First-principles data

Q: What does r2SCAN give for WRh₂Ba₃O₉ [P6₃/mmc, no. 194]?
A: The energy separation ΔE to the next valence band is 0.00 eV.

Task: estimate the r2SCAN result for Rb₂Zn(SO₄)₂·6H₂O [P2₁/c, no. 14].
Answer: energy separation ΔE to the next valence band 0.00 eV

Q: What does r2SCAN give for GaLi₃P₂ [Ibam, no. 72]?
A: The energy separation ΔE to the next valence band is 0.00 eV.

Q: What does r2SCAN give for Pt₂NaSe₃ [P6₃mc, no. 186]?
A: The energy separation ΔE to the next valence band is 0.00 eV.

Task: estimate the r2SCAN result for USc₂Ba₃O₉ [P3̄m1, no. 164].
Answer: energy separation ΔE to the next valence band 0.03 eV

Task: estimate the r2SCAN result for BaMgHgF6 [Imma].
Answer: energy separation ΔE to the next valence band 0.14 eV

Task: estimate the r2SCAN result for novgorodovaite (Ca₂(C₂O₄)Cl₂·2H₂O).
Answer: energy separation ΔE to the next valence band 0.21 eV

Q: What does r2SCAN+rVV10 give for RbPbPS4 [P212121]?
A: The energy separation ΔE to the next valence band is 0.00 eV.